DFT results

Compound; Case; Method; Remark; Largest void radius r_void to the nearest atomic center at ε = 15% [Å]; Largest lateral slip between neighbouring atoms (at 15% strain) [Å]
interstitial O at the Σ9 (114)[1-10] symmetric tilt grain boundary in bcc W; one O atom per 0.21 nm² of boundary, pulled along its normal at 0 K with the lateral lattice held, 34-site bicrystal 4.5 Å across at its narrowest with boundaries 13 Å apart, strain counted from the clean bicrystal's length; r²SCAN; not fully relaxed; 2.7; 2.1